Calculated properties

An Al(Ga) center in tetragonal MnGaGe (P4/nmm) (on 1 of 8 sublattice sites) was studied in DFT-r2SCAN, where its density of states N(E) averaged over approximately EF ± 0.4 eV equals 0.429 states/eV per atom, its spin polarization near the Fermi level equals 19.58 %, its net spin magnetic moment per cell equals 19.83 μB and its maximum local spin moment equals 2.832 μB.
Within HISS, tetragonal Ti2Ge (I4/mcm) is found to have a density of states N(E) averaged over approximately EF ± 0.4 eV of 0.341 states/eV per atom.
A Ge(i)^0 center in monoclinic Sc4GeCBi (P2_1/m) (periodic cell with 28 atoms) was studied in r2SCAN+D3(BJ), where its density of states N(E) averaged over approximately EF ± 0.4 eV equals 0.450 states/eV per atom.
A neutral Ti-on-Mn antisite in TiMn4Sn (F-43m) (24-atom cell) was studied in v2-sregTM (remark: doubtful: the cells may be in different spin or electronic states, so their differences needn't come from the stated change), where its density of states N(E) averaged over approximately EF ± 0.4 eV equals 0.986 states/eV per atom, its spin polarization near the Fermi level equals 22.74 %, its net spin magnetic moment per cell equals 9.103 μB and its maximum local spin moment equals 1.350 μB.
Within HISS, a Cd(Ge) center in L12 Fe3Ge (on 1 of 8 sublattice sites) is found to have a density of states N(E) averaged over approximately EF ± 0.4 eV of 0.293 states/eV per atom, a spin polarization near the Fermi level of -22.16 %, a net spin magnetic moment per cell of 65.97 μB and a maximum local spin moment of 2.966 μB.
Within AM05, a Ge(C) center (site 3 of 3) in triclinic Sn3Si4C3 (P1) (on 1 of 9 sublattice sites) is found to have a density of states N(E) averaged over approximately EF ± 0.4 eV of 0.166 states/eV per atom.
A Mo(Hf) center (site 4 of 4) in rhombohedral Hf4Ti3CN6 (R3m) (8.33% Mo-doped) was studied in DFT-r2SCAN, where its density of states N(E) averaged over approximately EF ± 0.4 eV equals 0.340 states/eV per atom.
Within DFT-HSE06, a V(La)^0 center in rhombohedral LaRhPd2Al4 (R-3m) (periodic cell with 32 atoms) is found to have a density of states N(E) averaged over approximately EF ± 0.4 eV of 0.359 states/eV per atom.
Within BEEF-vdW, cubic IrCu7 (Fm-3m) is found to have a density of states N(E) averaged over approximately EF ± 0.4 eV of 0.487 states/eV per atom.
Within SOGGA, Zr2Cu2Ga3 (P21/m) (remark: doubtful: the average over energy may be far from the value at the Fermi level itself, and can even change the other way) is found to have a density of states N(E) averaged over approximately EF ± 0.4 eV of 0.379 states/eV per atom.
Within DFT (LDA), a Sn(i)^0 center in trigonal Zr6AuSn2 (P31m) (periodic cell with 27 atoms) is found to have a density of states N(E) averaged over approximately EF ± 0.4 eV of 0.827 states/eV per atom.
A Si(In) center in hexagonal Mg4In3 (P6_3/m) (16.7% Si-doped) was studied in r2SCAN+SOC, where its density of states N(E) averaged over approximately EF ± 0.4 eV equals 0.393 states/eV per atom.
Within WC, hexagonal NbB2 (P6_3/mmc) is found to have a density of states N(E) averaged over approximately EF ± 0.4 eV of 0.124 states/eV per atom.
cubic RhCo3 (Pm-3m) was studied in DFT (LDA), where its density of states N(E) averaged over approximately EF ± 0.4 eV equals 1.587 states/eV per atom, its spin polarization near the Fermi level equals -18.33 % and its maximum local spin moment equals 1.513 μB.
Within DFT-PBEsol, a Se(P) center in hexagonal Nb2PN (P6_3/mmc) (12.5% Se-doped) is found to have a density of states N(E) averaged over approximately EF ± 0.4 eV of 0.526 states/eV per atom.
Within MS-PBEl, Ca substituting for Pt in PtTe2 (P-3m1) (1 in 18) is found to have a density of states N(E) averaged over approximately EF ± 0.4 eV of 0.355 states/eV per atom.